Computed values

Task: estimate the optB88-vdW//rev-vdW-DF2 result for the reaction Co(iPr-dad)2(g) + Al(CH3CH(CH2)CH3)3(g) → CoAl(s) + 3 CH3C(CH2)CH3(g) + 4 CH3CCH(g) + 4 HCN(g) + 15/2 H2(g) (iPr-dad: 1,4-diisopropyl-1,4-diazabutadiene) (remark: this method missed its lab check, putting depositions too far uphill).
Answer: electronic reaction energy 16.84 eV, reaction free energy with each gas at 1 bar (200 °C) 2.48 eV, reaction free energy with each gas at 1 bar (300 °C) -0.01 eV and reaction free energy with each gas at 1 bar (400 °C) -2.51 eV

Q: What does optB88-vdW//rev-vdW-DF2 give for the reaction NiCp(NO)(g) + 5 HCOOH(g) → Ni(s) + 10 CO(g) + 15/2 H2(g) + NO(g) (remark: this method missed its lab check, putting depositions too far uphill)?
A: The electronic reaction energy is 11.76 eV, the reaction free energy with each gas at 1 bar (200 °C) is 1.39 eV, the reaction free energy with each gas at 1 bar (300 °C) is -0.35 eV and the reaction free energy with each gas at 1 bar (400 °C) is -2.11 eV.

Q: What does rev-vdW-DF2 give for the reaction Ni(EtCp)2(g) + SiH3CH3(g) → NiSi(s) + 2 cyclo[C(CHCH3)CHCHCHCH](g) + 1/2 C2H4(g) + 3 H2(g) (remark: this method missed its lab check, putting depositions too far uphill)?
A: The electronic reaction energy is 1.16 eV, the reaction free energy with each gas at 1 bar (200 °C) is -1.43 eV, the reaction free energy with each gas at 1 bar (300 °C) is -1.87 eV and the reaction free energy with each gas at 1 bar (400 °C) is -2.32 eV.

Q: What does optB88-vdW//rev-vdW-DF2 give for the reaction WBr5(g) + 15/17 (CH3)3CNH2(g) → W(s) + 20/17 CH3CCH(g) + 0.4412 N2(g) + 5 HBr(g) (remark: this method missed its lab check, putting depositions too far uphill)?
A: The electronic reaction energy is 5.30 eV, the reaction free energy with each gas at 1 bar (200 °C) is 1.36 eV, the reaction free energy with each gas at 1 bar (300 °C) is 0.69 eV and the reaction free energy with each gas at 1 bar (400 °C) is 0.02 eV.

Task: estimate the rev-vdW-DF2 result for the reaction 18/7 Mo5Si3(s) + MoH2Cp2(g) → 27/7 MoSi2(s) + 10 MoC(s) + 6 H2(g) (remark: this method missed its lab check, putting depositions too far uphill).
Answer: electronic reaction energy -3.49 eV, reaction free energy with each gas at 1 bar (200 °C) -6.98 eV, reaction free energy with each gas at 1 bar (300 °C) -7.43 eV and reaction free energy with each gas at 1 bar (400 °C) -7.90 eV

Q: What does r2SCAN+rVV10//rev-vdW-DF2 give for the reaction CoCp(CO)2(g) + 2 Si2Cl6(g) + 5/2 H2(g) → CoSi(s) + 3 SiCl4(g) + CH3CH2CH3(g) + C2H2(g) + 2 CO(g) (remark: this method missed its lab check, putting depositions too far uphill)?
A: The electronic reaction energy is 0.01 eV, the reaction free energy with each gas at 1 bar (200 °C) is -0.93 eV, the reaction free energy with each gas at 1 bar (300 °C) is -1.17 eV and the reaction free energy with each gas at 1 bar (400 °C) is -1.39 eV.

Q: What does optB88-vdW//rev-vdW-DF2 give for the reaction Sc(acac)3(g) + SiH3N(CH3)2(g) → ScSi(s) + 9/4 CH3C(O)CHCCH2(g) + CH3NCH2(g) + 15/4 CO(g) + 23/4 H2(g) (acac: acetylacetonate) (remark: this method missed its lab check, putting depositions too far uphill)?
A: The electronic reaction energy is 16.17 eV, the reaction free energy with each gas at 1 bar (200 °C) is 7.11 eV, the reaction free energy with each gas at 1 bar (300 °C) is 5.53 eV and the reaction free energy with each gas at 1 bar (400 °C) is 3.95 eV.

Task: estimate the rev-vdW-DF2 result for the reaction Sc(Me-amd)Cp2(g) + Al(N(CH3)2)3(g) → ScAl(s) + 15/2 C2H2(g) + 5 HCN(g) + 17/2 H2(g) (Me-amd: N,N'-dimethylacetamidinate) (remark: this method missed its lab check, putting depositions too far uphill).
Answer: electronic reaction energy 31.47 eV, reaction free energy with each gas at 1 bar (200 °C) 15.29 eV, reaction free energy with each gas at 1 bar (300 °C) 12.51 eV and reaction free energy with each gas at 1 bar (400 °C) 9.71 eV